According to r2SCAN meta-GGA, Sn3Ir2RuLa3 (P-62m) (element: Ir) has a mean screening shift of Ir 4f7/2 of 0.23 eV.
According to r2SCAN meta-GGA, SnIrTm (P-62m) has a mean screening shift of Ir 4f7/2 of 0.28 eV.